Simulation summary

With r2SCAN meta-GGA, we obtain for a neutral indium vacancy defect (site 5 of 6) in In6NP3As2 (Pm, monoclinic) (24-atom supercell) (remark: doubtful) a M_tot per cell of 1 μ_B.
With GAM, we obtain for zirconium replacing indium in ZnInAlTe4 (I-4, tetragonal) (substitution level 1/5) a M_tot per cell of 0.994 μ_B and a maximum atom-resolved spin moment of 0.638 μ_B.
Calculations on indium replacing germanium in Na2Ga2GeSe6 (Fdd2, orthorhombic) (substitution level 1/4) with GGA-PBEsol (remark: doubtful: the moment doesn't fit the electron count, so bands are partly filled on this k-mesh) yield a M_tot per cell of 0.552 μ_B and a maximum atom-resolved spin moment of 0.069 μ_B.
Calculations on Fe substituting for Ni (4-fold site) in Ca2Ni3ZnSi4 (C222) (1 in 9) with HSE06 hybrid DFT (remark: doubtful) yield a M_tot per cell of 2.869 μ_B.
Calculations on neutral antisite phosphorus on the manganese sublattice in BaMnP2O7 (P-1, triclinic) (44-atom supercell) with EV93 yield a M_tot per cell of 16 μ_B and a maximum atom-resolved spin moment of 4.554 μ_B.
With r2SCAN meta-GGA, we obtain for silver replacing magnesium in monoclinic MgWO4 (substitution level 1/4) a M_tot per cell of 1 μ_B and a maximum atom-resolved spin moment of 0.491 μ_B.
With r2SCAN meta-GGA, we obtain for nickel replacing platinum (next to 12 Pt) in Pt7Sn (Fm-3m, cubic) (substitution level 1/28) (remark: doubtful) a M_tot per cell of 3.294 μ_B.
Calculations on a neutral H interstitial in Ca2LaFeO6 (R-3) (40-atom cell) with r2SCAN meta-GGA (remark: not the ground state) yield a M_tot per cell of 13 μ_B and a maximum atom-resolved spin moment of 3.179 μ_B.
Calculations on arsenic replacing sulfur (site 5 of 5) in ordered Hf0.5Zr0.5S1.25Se0.75 (P3m1, trigonal) (substitution level 1/15) with GGA-PBEsol (remark: doubtful) yield a M_tot per cell of 0.123 μ_B and a maximum atom-resolved spin moment of 0.058 μ_B.
With r2SCAN+D3(BJ)-ATM, we obtain for a neutral Sn vacancy in RaB2SnO6 (R-3) (40-atom cell) a M_tot per cell of 4 μ_B and a maximum atom-resolved spin moment of 0.370 μ_B.
With DFT-LDA, we obtain for iron replacing zirconium in ZrSe3 (P2_1/m, monoclinic) (substitution level 1/8) a M_tot per cell of 3.99 μ_B and a maximum atom-resolved spin moment of 2.900 μ_B.
Calculations on cadmium replacing bismuth in Bi2Ge3O9 (P6_3/m, hexagonal) (substitution level 1/4) with DFT-LDA (remark: doubtful: the moment doesn't fit the electron count, so bands are partly filled on this k-mesh) yield a M_tot per cell of 0.871 μ_B and a maximum atom-resolved spin moment of 0.142 μ_B.